Simulation summary

Within DFT (r2SCAN), amorphous SiO2/largely crystalline HfO2 with an oxide layer of 50% Cs and 50% Gd (remark: a learned potential made the glass) is found to have a threshold shift of -1.103 V, an added thickness of 3.329 Å and an energy per cation from its crystalline oxide of -0.999 eV.
Within DFT (r2SCAN), amorphous SiO2/largely crystalline HfO2 with a mixed oxide layer of 75% Ce and 25% Ta (remark: a learned potential made the glass) is found to have a threshold shift of -0.373 V, an added thickness of 3.074 Å and an energy per cation from its crystalline oxide of 0.392 eV.
Within DFT (r2SCAN), amorphous SiO2/largely crystalline HfO2 with an oxide layer of 50% Li and 50% Ta (remark: a learned potential made the glass) is found to have a threshold shift of -0.584 V, an added thickness of 2.127 Å and an energy per cation from its crystalline oxide of -0.300 eV.
Within DFT (r2SCAN), amorphous SiO2/largely crystalline HfO2 with a mixed oxide layer of 75% Lu and 25% P (remark: a learned potential made the glass) is found to have a threshold shift of -0.301 V, an added thickness of 2.858 Å and an energy per cation from its crystalline oxide of -0.124 eV.
Within DFT (r2SCAN), amorphous SiO2/largely crystalline HfO2 with a mixed oxide layer of 75% Pm and 25% Eu (remark: a learned potential made the glass) is found to have a threshold shift of -0.500 V, an added thickness of 2.676 Å and an energy per cation from its crystalline oxide of -0.230 eV.
amorphous SiO2/largely crystalline HfO2 with a mixed oxide layer of 75% V and 25% Lu was studied in DFT (r2SCAN) (remark: a learned potential made the glass), where its threshold shift equals -0.112 V, its added thickness equals 3.362 Å and its energy per cation from its crystalline oxide equals -0.137 eV.
Within DFT (r2SCAN), amorphous SiO2/largely crystalline HfO2 with a mixed oxide layer of 75% Sn and 25% W (remark: a learned potential made the glass) is found to have a threshold shift of -0.111 V, an added thickness of 3.193 Å and an energy per cation from its crystalline oxide of 0.638 eV.
Within DFT (r2SCAN), amorphous SiO2/largely crystalline HfO2 with a mixed oxide layer of 75% Lu and 25% Ti (remark: a learned potential made the glass) is found to have a threshold shift of -0.221 V, an added thickness of 2.440 Å and an energy per cation from its crystalline oxide of 0.164 eV.
Within DFT (r2SCAN), amorphous SiO2/largely crystalline HfO2 with a mixed oxide layer of 75% Pb and 25% Ta (remark: a learned potential made the glass) is found to have a threshold shift of -0.718 V, an added thickness of 3.121 Å and an energy per cation from its crystalline oxide of -0.377 eV.
Within DFT (r2SCAN), amorphous SiO2/largely crystalline HfO2 with an oxide layer of 50% U and 50% Zr (remark: a learned potential made the glass) is found to have a threshold shift of -0.184 V, an added thickness of 3.371 Å and an energy per cation from its crystalline oxide of 0.351 eV.
amorphous SiO2/largely crystalline HfO2 with a mixed oxide layer of 75% Sn and 25% Tm was studied in DFT (r2SCAN) (remark: a learned potential made the glass), where its threshold shift equals -0.070 V, its added thickness equals 2.736 Å and its energy per cation from its crystalline oxide equals 0.660 eV.
Within DFT (r2SCAN), amorphous SiO2/largely crystalline HfO2 with an oxide layer of 50% Bi and 50% Rb (remark: a learned potential made the glass) is found to have a threshold shift of -1.422 V, an added thickness of 3.035 Å and an energy per cation from its crystalline oxide of -1.209 eV.
amorphous SiO2/largely crystalline HfO2 with a mixed oxide layer of 75% Gd and 25% Ge was studied in DFT (r2SCAN) (remark: a learned potential made the glass), where its threshold shift equals -0.382 V, its added thickness equals 2.639 Å and its energy per cation from its crystalline oxide equals -0.083 eV.
Within DFT (r2SCAN), amorphous SiO2/largely crystalline HfO2 with a mixed oxide layer of 50% Ca and 50% Sr (remark: a learned potential made the glass) is found to have a threshold shift of -1.178 V, an added thickness of 2.243 Å and an energy per cation from its crystalline oxide of -0.873 eV.
amorphous SiO2/largely crystalline HfO2 with an oxide layer of 75% Ca and 25% V was studied in DFT (r2SCAN) (remark: a learned potential made the glass), where its threshold shift equals -0.585 V, its added thickness equals 2.359 Å and its energy per cation from its crystalline oxide equals -0.680 eV.
amorphous SiO2/largely crystalline HfO2 with a mixed oxide layer of 75% V and 25% La was studied in DFT (r2SCAN) (remark: a learned potential made the glass), where its threshold shift equals -0.343 V, its added thickness equals 3.464 Å and its energy per cation from its crystalline oxide equals -0.419 eV.
Within DFT (r2SCAN), amorphous SiO2/largely crystalline HfO2 with an oxide layer of 75% Y and 25% Tl (remark: a learned potential made the glass) is found to have a threshold shift of -0.614 V, an added thickness of 2.607 Å and an energy per cation from its crystalline oxide of -0.244 eV.
Within DFT (r2SCAN), amorphous SiO2/largely crystalline HfO2 with an oxide layer of 75% P and 25% Ga (remark: a learned potential made the glass) is found to have a threshold shift of -0.287 V, an added thickness of 3.449 Å and an energy per cation from its crystalline oxide of -0.555 eV.
amorphous SiO2/largely crystalline HfO2 with a mixed oxide layer of 50% La and 50% Na was studied in DFT (r2SCAN) (remark: a learned potential made the glass), where its threshold shift equals -1.167 V, its added thickness equals 2.212 Å and its energy per cation from its crystalline oxide equals -0.895 eV.
amorphous SiO2/largely crystalline HfO2 with a mixed oxide layer of 75% W and 25% Ce was studied in DFT (r2SCAN) (remark: a learned potential made the glass), where its threshold shift equals -0.380 V, its added thickness equals 4.060 Å and its energy per cation from its crystalline oxide equals 0.175 eV.
Within DFT (r2SCAN), amorphous SiO2/largely crystalline HfO2 with a mixed oxide layer of 75% Ga and 25% Eu (remark: a learned potential made the glass) is found to have a threshold shift of -0.096 V, an added thickness of 2.223 Å and an energy per cation from its crystalline oxide of 0.142 eV.